{"formula": "GeSnY2", "sg": "Amm2, no. 38", "case": "SL with (m, n) = (3, 3)", "xc": "r2SCAN", "ρ_calc [g/cm^3]": 6.099, "average nearest-neighbor distance [angstrom]": 2.906, "lattice constant a [angstrom]": 12.40, "b lattice parameter [angstrom]": 4.378, "c lattice constant [angstrom]": 11.10, "average distance from Sn to its 9 nearest neighbors [angstrom]": 3.122}